Calculated properties

We ran PBEsol on Zn3In2Se6 (space group R3) and found that its formation energy is -0.6 eV per atom. When LiNbRuPb (space group F-43m) is calculated with RPA@r²SCAN (remark: doubtful: it includes the strain energy of another functional's geometry), the formation energy is -0.2 eV per atom.